Hg₃CdS₄ (space group I4̄2m), Sb_Cd center, 1 in 4 by hybrid DFT (HSE06) → calculated widest gap near the Fermi level 0.569 eV, calculated gap between filled and empty levels 0.000 eV
ZnZr₄Mg(1 1 0) (space group P4/mmm), 4.4 Å film by DFT (r2SCAN) → surface energy 1.55 J/m2
Y4Ag2InGa (space group R-3m), (11-20) surface, 7.7 Å film by r2SCAN+D3(BJ)-ATM → work function 3.73 eV
Mn₄WTi (space group F4̄3m), Mg_Ti center, 1 in 4 by hybrid DFT (HSE06) → substitution energy 1.55 eV
Pd₃Ge(0 1 0) (space group Pnma), 7.8 Å film by r2SCAN+SOC → work function 4.36 eV
IrB (space group Cmcm), (100) surface, 6.0 Å film by r2SCAN+SOC → work function 4.97 eV
SrTaIr2Al (space group I-4m2) by DFT (r2SCAN) → volume 20.1 Å³/atom
Al₂Co₃Si (space group P4/mmm), Ga_Al center, 1 in 8 by MACE-MPA-0 (machine-learned potential) → substitution energy 0.67 eV
Cs2KCrBr6 (space group Fm-3m), neutral Cs vacancy, 30-atom cell by hybrid DFT (HSE06) → calculated widest gap near the Fermi level 3.022 eV, calculated gap between filled and empty levels 0.000 eV, net spin moment of the cell 10 μB, largest spin moment on one atom 2.969 μB
SrTa₂O₆ (strontium metatantalate) (space group Pnma), Ag_Sr center, 1 in 4 by DFT (r2SCAN) → net spin moment of the cell 1 μB, largest spin moment on one atom 0.425 μB
wurtzite-derived beryllium silicon nitride(1 0 0), 12.4 Å film by DFT (LDA) (remark: doubtful: it includes the strain energy of another functional's geometry) → surface energy 2.74 J/m2
Sn₄Pd₃Ag₆Cu₃ (space group Cm) by DFT (r2SCAN) → density 10.03 g/cm³, mean distance to the nearest neighbour 2.778 Å, lattice constant a 9.815 Å, lattice constant b 9.307 Å, lattice constant c 7.686 Å, β of the conventional cell 129.7 °
Ti2Co (space group I4/mcm), neutral Ti vacancy, 24-atom cell, Co-rich by DFT (LDA) (remark: doubtful: it includes the strain energy of another functional's geometry) → defect formation energy 2.49 eV
CsIO3 (space group Pmn21, orthorhombic), Ti replacing I, 1 out of 6 by r2SCAN-L → calculated gap between filled and empty levels 1.264 eV
TiZrSe₄ (space group P2/m), Bi_Se center (next to 2 Ti and 1 Zr), 6.25% Bi by rVV10 → density of states within about 0.4 eV of the Fermi level 0.433 states/eV per atom
AlNaP₂S₆ (space group Fdd2), Naᵢ (q = 0) center, 40-atom cell, from the pure elements by DFT (PBEsol) → defect formation energy -0.33 eV